Q: What does r²SCAN give for Sc2AgAl2 (space group P4/mbm, #127)?
A: The EFG tensor eigenvalue V_zz for Sc is -2.94 ×10²¹ V/m², the electric field gradient asymmetry η at the scandium nucleus is 0.27, the size of the Sc NMR quadrupolar coupling C_Q is 15.7 MHz, the highest-frequency Sc NQR line is 3.33 MHz, the EFG tensor eigenvalue V_zz for Ag is 2.88 ×10²¹ V/m² and the electric field gradient asymmetry η at the silver nucleus is 0.00.

Task: estimate the r²SCAN+rVV10 result for InTe3 (space group Cmcm, #63).
Answer: EFG tensor eigenvalue V_zz for In -11.0 ×10²¹ V/m², electric field gradient asymmetry η at the indium nucleus 0.02, size of the In NMR quadrupolar coupling C_Q 206 MHz and highest-frequency In NQR line 34.3 MHz

Q: What does r²SCAN+U+rVV10 give for Rb2KCrI6 (space group R-3)?
A: The EFG tensor eigenvalue V_zz for Rb is 1.77 ×10²¹ V/m², the electric field gradient asymmetry η at the rubidium nucleus is 0.00, the size of the Rb NMR quadrupolar coupling C_Q is 5.70 MHz, the highest-frequency Rb NQR line is 2.85 MHz, the EFG tensor eigenvalue V_zz for K is 0.73 ×10²¹ V/m² and the electric field gradient asymmetry η at the potassium nucleus is 0.00.

Q: What does r²SCAN+rVV10 give for C22H19NOSe (space group P1)?
A: The EFG tensor eigenvalue V_zz for O is -16.9 ×10²¹ V/m², the electric field gradient asymmetry η at the oxygen nucleus is 0.12, the size of the O NMR quadrupolar coupling C_Q is 10.4 MHz, the highest-frequency O NQR line is 3.12 MHz, the EFG tensor eigenvalue V_zz for N is -5.80 ×10²¹ V/m² and the electric field gradient asymmetry η at the nitrogen nucleus is 0.07.